DFT results

- alpha-quartz SiO$_2$, nearest-neighbor V$_\text{O}$–Hf$_\text{Si}$ pair, charge +1, spin 1/2, about C1 symmetry, nucleus: O with 1 Si at 1.62 Å and 1 Hf at 1.88 Å, 4.02 Å from the atom with the most spin: DD-PBE0 on HSE06 geometries (remark: this charge is never the stable one) a$_{iso}$(¹⁷O) -2.91 MHz, anisotropic ¹⁷O hyperfine coupling constant b (A∥ = a + 2b) -0.50 MHz, nuclear quadrupole coupling constant of ¹⁷O -3.22 MHz, site spin magnetisation (Voronoi-cell integration) 0.002 electrons
- gas-phase reaction CH3CH2OH + Si(OCH3)(OSiH3)3 → Si(OH)(OSiH3)3 + CH3CH2OCH3, second reactant: a molecular model of a methoxy group; surface modeled: silica: CCSD(T)//ωB97X-D3(BJ) (remark: not checked against measurements) Δ$_r$H(298 K) -17.7 kJ/mol
- amorphous SiC:H dielectric whose H atomic fraction is 42% (represented by Si$_{40}$C$_{44}$H$_{60}$), one H2O molecule, energetically preferred site in one glass model, centered 2.52 Å from the nearest atom of the unperturbed network, closest approach H–H at 1.72 Å: r2SCAN+rVV10 (remark: not checked against measurements; the glass is a bond-switching model) binding energy of the dissolved species in the host (free gas as zero, negative if bound) -0.44 eV, E$_{sol}$(with ZPE) − E$_{sol}$(without ZPE) 0.05 eV
- 180° domain wall on the (11$\bar{2}$0) plane in wurtzite Al$_{0.667}$Gd$_{0.333}$N, armchair polarity-inversion boundary, single sample of random alloy occupancy over 240 sites: r2SCAN on r2SCAN+rVV10 geometries (remark: not checked against measurements) domain wall energy density 212 mJ/m², average Peierls-type barrier for one-step motion of a flat domain wall 184 mJ/m²
- the reaction RuO(chd)* → Ru(chd)* + O* on Ru(10-11), chd: 1,3-cyclohexadiene: r2SCAN+rVV10//rev-vdW-DF2 (remark: this method puts whole depositions too far uphill) energy change of the surface reaction, each species adsorbed on its own -0.29 eV
- Si(OEt)4 adsorbed on Ge(100)-(2×1), with one H on each dimer atom, undissociated, 0.78 molecules/nm²: r2SCAN+rVV10 adsorbate net charge from Bader analysis -0.03 e, adsorbate-induced shift of the vacuum level -0.15 eV
- thermal ALD of MoSi2 on Si-terminated tetragonal MoSi2(112) from MoH2Cp2, then SiH4, doses: 10 Pa for 2 s then 100 Pa for 10 s, with 5 s purges: a mean-field microkinetic model on RPBE//rev-vdW-DF2 (worse than guessing on published processes) (remark: this model missed its lab check; growth from the precursor alone may be false; the model has no sink for the precursor's carbon, so any that stays limits growth; saturation is unsure, as dense layers rebuild the surface; no growth of MoSi2; that may be false, as this functional puts deposition too far uphill) net Mo GPC at 400 °C 0.00 atoms/nm², net Si GPC at 400 °C 0.00 atoms/nm²
- rutile SnO2 (space group P42/mnm), Cd on Sn's site, charge -2, atom: O with 2 Sn at 1.97 to 1.99 Å and 1 Cd at 2.24 Å, 2.2 Å from the defect: HSE06 ΔSCF on r2SCAN geometries (remark: such values missed their lab check) ΔBE(O 1s) vs. defect-free bulk -1.59 eV
- lutetium-doped wurtzite AlN (4.17% of cation sites), 0 GPa, Al$_{46}$Lu$_2$N$_{48}$ quasirandom supercell, single configuration, one polar domain: LDA (remark: not checked against measurements) 33 component of the piezoelectric stress tensor e 1.71 C/m², 31 component of the piezoelectric stress tensor e -0.68 C/m², 15 component of the piezoelectric stress tensor e -0.36 C/m², thin-film piezoelectric stress constant e31,f (clamped) -1.26 C/m²
- amorphous SiO$_2$ film with Ru(0001) top and bottom electrodes and 1.1 × 10¹⁴ cm⁻² of extra oxygen, O atom (bonded to 1 Si at 1.61 Å and 1 Ru at 1.99 Å with an angle of 121°; 2.0 Å into the amorphous SiO2 from the electrode's outer plane) in a stack: r2SCAN (remark: one small model of the interface) net atomic charge of O from Bader analysis of the ground state -1.39 e, on-site electron population difference, core-hole state minus ground state, in bands within ~1 eV of E$_F$ -0.03
- Σ99 (771)[1-10] symmetric tilt grain boundary in fcc Cu: r2SCAN (remark: this method missed its lab check; may depend on the cell's size) grain-boundary energy γ$_{GB}$ 0.68 J m-2, excess volume divided by interface area, δV 0.24 Å
- gaseous Mo(NtBu)H2, name: (tert-butylimido)dihydridomolybdenum: ωB97X-D3(BJ) internuclear separation R(Mo–N) 1.685 Å, center-to-ligand Mo-H separation 1.767 Å, H–Mo–H interatomic angle 135 degrees, min ∠H-Mo-N 112 degrees, widest angle at molybdenum between Mo–H and Mo–N bonds 113 degrees
- adsorbed Br$_2$ on amorphous HfO$_2$ at an OH coverage of 6.7 groups per nm², undissociated, 0.84 molecules/nm²: rev-vdW-DF2//r2SCAN+rVV10 (remark: not checked against measurements; one small patch, and a learned potential made the glass) adsorption energy (negative if bound) -0.74 eV
- MoP (space group P$\bar{6}$m2), free-standing (0001) nanofilm (thickness 2.39 nm), 15 atomic layers thick, Mo-terminated top and bottom, current in the [11$\bar{2}$0] direction at 300 K: r2SCAN (remark: not checked against measurements) conductance per unit width in the ballistic limit 17.9 G₀/nm, G$_{ballistic}$/A 0.581 ×10¹⁵ S/m², specific ballistic conductance (G/A) divided by its bulk value 0.968, conductivity ratio σ/σ$_{bulk}$ assuming equal, constant relaxation times 0.660
- Ga$_2$Au$_2$Sr (space group P4/nmm), relaxed using the r2SCAN functional: LAK v$_F$ (Fermi-surface average) 7.73 ×10⁵ m/s
- S substituting for Al at the (101)[010] symmetric tilt grain boundary in θ-CuAl2, 1.08 solute atoms per nm²: LAK + Landauer transport (remark: the same calculation in r2SCAN missed its lab check on pure metals' clean boundaries; a lower structure of the clean boundary exists; may not be converged) solute contribution to the specific grain boundary resistance 0.105 fΩ m², RA product 0.782 fΩ m², mean electron reflectance 42.8 %, area-normalised Landauer conductance, G/A 0.5475 ×10¹⁵ S/m²